{"compound": "single gold adatom on copper (111) subjected to 3% in-plane biaxial compression", "method": "GGA-PBEsol", "remark": "the same calculation in r2SCAN+rVV10 missed its lab check on metal adatoms", "adsorption energy from the free atom (negative if bound) [eV]": -3.233}